Calculated properties

Crystal, Case, Method, Remark, Result
structurally rearranged amorphous SiO2 carrying free OH groups after adsorbing 5.5 HF molecules per square nanometer, 1.45 nm^2 surface supercell, r2SCAN+rVV10, "a rebuilt layer, which a real surface needn't reach; one patch of a glass that a learned potential made", shift of the vacuum level from the unmodified surface (against the potential deep in the slab) 0.56 eV
"fluorinated monoclinic HfO2 ((-111) face) with 18.3 F per nm², after substitution of 2 F for O at 4.6 per nm²", "one impact of a neutral 50 eV Ar atom, incidence along the surface normal, lateral distance 0.85 Å to the F atom 2.1 Å below the top and 1.61 Å to the Hf atom 2.9 Å below the top, slab temperature 0 K", r2SCAN+rVV10 on r2SCAN geometries, "not checked against measurements; one trajectory, not a mean; too near zero to tell its sign", "lasting energy change (of the relaxed slab and whatever left it, at rest, over the untouched slab and the free projectile) 0.57 eV"